Computed values

DFT (r2SCAN) gives the 13 O atoms (those within 4 Å of the defect) at an O vacancy (charge 0; the missing O was bonded to 3 In and 1 Zn; nearest metals Zn at 1.7 Å, In at 1.8 Å, In at 2.6 Å, In at 3.1 Å and In at 3.3 Å) in amorphous InGaZnO4 (cooled at 3 K/ps) (remark: not checked against measurements; a learned potential made the glass) a mean initial-state chemical shift in O 1s binding energy with respect to the same sites in the defect-free host of -0.08 eV.
r²SCAN+rVV10 predicts that Si2H6 adsorbed on β-Si3N4(0001) carrying 6.0 F atoms and 6.0 NH groups per square nanometre (molecular adsorption, coverage 0.67 nm⁻²) has a vacuum level shift ΔE_vac due to adsorption of -0.09 eV.
r²SCAN on r²SCAN+rVV10 geometries gives a C atom (in C4H14N3Sn; bonded to 3 H and N; one of 4 alike) of the adsorbed product of the step O-Sn(NMe2)3* + NH3 → O-Sn(NH2)(NMe2)2* + HNMe2 (earlier: Sn(NMe2)4 binds at O-H and loses NMe2 as HNMe2) on α-cristobalite SiO2(101) surface with 4.9 single silanol groups per nm² (coverage 0.61 × 10¹⁴ cm⁻²) (remark: the product may have lower forms) an atoms-in-molecules (AIM) charge on C in the ground state of 0.31 e, a Q_Bader of C (final state, incl. core-hole charge) of -0.76 e, a change in adsorbate Bader electron population from the ground state to the core-hole state (overestimates electron transfer) of 0.07 and a spread of initial-state C 1s binding-energy shifts over like sites (maximum minus minimum) of 0.24 eV.
r²SCAN+rVV10 gives one H2 molecule in amorphous SiOC (9 at.% C, no H, modeled as Si42C10O64) (at one cell's lowest site, centred 3 Å from the nearest atom of the undisturbed glass, closest contacts H to O 2.71 Å and H to O 2.94 Å) (remark: not checked against measurements; the glass is a bond-switching model) an E_sol (vs. free gas, < 0 if bound) of -0.13 eV and a solution-energy zero-point correction ΔE_ZPE of 0.06 eV.
r²SCAN+rVV10 on rescaled PBEsol geometries gives the crystal surface cut parallel to the (7 7 -2) plane of tantalum (Ta) [No. 229] (vicinal to (110), no surface reconstruction) (remark: not checked against measurements) a work function Φ of 4.48 eV.
ωB97M-V//r²SCAN+rVV10 gives the reaction Ge-H* + SiMe3(NMe2) → Ge-SiMe3* + HNMe2 (SiMe3(NMe2) = (dimethylamino)trimethylsilane) on Ge(100)-(2×1), with one H on each dimer atom (1.28 nm² cell) (remark: not checked against measurements) an energy change of reaction from isolated reactants to adsorbed products of -0.44 eV, an overall energy change of reaction from isolated reactants to isolated products of -0.10 eV and a by-product desorption energy of 0.35 eV.
PBEsol + Boltzmann transport with a constant relaxation time predicts that Li2ZnGe [No. 194] (structure optimized with r2SCAN) (remark: the same calculation in r2SCAN missed its lab check on Hall coefficients for a constant mean free path; so anisotropic that a polycrystal's value can lie far from the mean) has an ordinary Hall coefficient for B ∥ a and ω_cτ ≪ 1 at 295 K (R_H < 0 for electrons) of -22.6 ×10⁻¹⁰ m³/C, a R_H (ordinary, B → 0, B ∥ c, T = 295 K, negative if electron-like) of 23.2 ×10⁻¹⁰ m³/C and a directionally averaged low-field Hall coefficient R_0 at T = 295 K of -7.32 ×10⁻¹⁰ m³/C.
harmonic transition-state theory on optB88-vdW//rev-vdW-DF2 predicts that the H-transfer step from adsorbed CH2CH2I to the Cu(111) surface, CH2CH2I* → CH2CHI* + H* (remark: the same calculation in rev-vdW-DF2 missed its lab check on barriers; only an estimate, as no saddle converged; a reactant or product has no intact minimum) has a log10 k_b (s⁻¹ per site, unit coverages) at 300 °C of 5.8.